Simulation summary

Within finite-field PBEsol, those unreacted Si-H bonds that were held in place (3 per cell) around the step Si-H* + Hf(NEtMe)4 → Si-Hf(NEtMe)3* + HNEtMe on H-terminated Si0.5Ge0.5(100)-(2×1) (one H per dimer atom) (cell covering 1.2 square nanometres) (remark: not checked against measurements; one random arrangement of the alloy; the product may have lower forms; each bond is taken as a local mode) is found to have a ΣI_IR of their stretches (after the step, E ∥ surface normal) of 31 km/mol.